DFT results

With PBEsol on r2SCAN geometries, we obtain for an Sb atom inserted into amorphous SiO<sub>2</sub> (charge state +3, E<sub>F</sub> at midgap, averaged over the lowest-energy site of each cell) (remark: not checked against measurements; a learned potential made the glass) a formation energy in the Sb-rich limit (bulk Sb reference) of 7.05 eV and an E<sub>sol</sub> (ref. free Sb atom) of 3.95 eV.